Simulation summary

1. Ru self-diffusion along the coincidence interface of Ru(0001) with Ti-terminated TiN(111), periodic interface cell with 16:13 surface cells, 13.9° between the lattices, TiN strain 0.3% × 0.3%: DFT (r2SCAN) (remark: this method missed its lab check; an idealized interface) energy of formation of a Ru vacancy 1.67 eV, self-interstitial formation energy in Ru 4.42 eV